DFT results

CoB2SnO6 (R-3, rhombohedral) was studied in PBE+U, where its formation energy equals -2.33 eV per atom.